Calculations on CuAlF6 (space group P-3) (-2.4% biaxial strain in the (0001) plane) with DFT-PBEsol (remark: doubtful) yield a magnetization M of 0.1 Bohr magnetons per atom.
With rev-vdW-DF2+SOC, we obtain for S2Se2SnV (space group P-3m1) (at the lattice parameters of NbSnS2Se2) a magnetization M of 0.2 Bohr magnetons per atom.